Computed values

elementary step AlHF2* + * → AlHF* + F* on Al3Ti(110) with Al termination
functional: r²SCAN+rVV10//rev-vdW-DF2
remark: this method puts whole depositions too far uphill
surface reaction energy ΔE, each adsorbate in its own cell: 0.52 eV

bond scission of adsorbed Al(CH3)I2 that gives AlI2* and CH3* on the Al-terminated (110) surface of Al3Ta
functional: r²SCAN+rVV10//rev-vdW-DF2
remark: this method puts whole depositions too far uphill
surface reaction energy ΔE, each adsorbate in its own cell: 0.56 eV

elementary step cyclo[C(CH)CCHCHCH]* → cyclo[C(CH)CCCHCH]* + H* over Si-terminated PtSi(011) (lattice parameters b < a < c)
functional: optB88-vdW//rev-vdW-DF2
remark: not checked against measurements
surface reaction energy ΔE, each adsorbate in its own cell: 0.59 eV

H2* → 2 H* on CH2CHCH2-precovered Ir(111) (2.9 CH2CHCH2/nm²), 1.03 nm² cell
functional: RPBE//rev-vdW-DF2
remark: not checked against measurements
surface reaction energy ΔE, each adsorbate in its own cell: -0.60 eV

Rh(C2H4)F5(ads) → RhF5(ads) + C2H4(ads) on Rh(111)
functional: rev-vdW-DF2
remark: this method puts whole depositions too far uphill
surface reaction energy ΔE, each adsorbate in its own cell: -0.47 eV

H-H bond scission in adsorbed H2 to give 2 H* on Mo(110) precovered by 10.7 H nm⁻², 1.12 nm² cell
functional: r²SCAN+rVV10//rev-vdW-DF2
remark: not checked against measurements; it may split as it lands
surface reaction energy ΔE, each adsorbate in its own cell: -1.20 eV

a-SiO2 (4.1 OH/nm²), reaction O-H* + MoCl5 → O-MoCl4* + HCl at a full inhibitor layer of ethanol (bound by EtOH + OH* → C2H5O* + H2O; 3.4 per nm²), 1.45 nm² cell
functional: HSE06-D3(BJ)//r²SCAN+rVV10
remark: not checked against measurements; one patch of a glass that a learned potential made; other bonds change too; the slab has a lower form
reaction energy to the adsorbed products, relative to the separated reactants: 0.65 eV
reaction energy including product desorption, relative to the separated reactants: -0.01 eV

Si(110) with H termination away from the reaction site, reaction Si2H5* → SiH* + SiH4(g) (elimination from an adsorbed fragment; the group's SiH3 leaves with one of its own H atoms) at two bonded surface atoms (Si-Si2H5 and Si-H), 1.25 nm² cell
functional: HSE06-D3(BJ)//r²SCAN+rVV10
remark: not checked against measurements
net reaction energy to the desorbed, separated products: 2.21 eV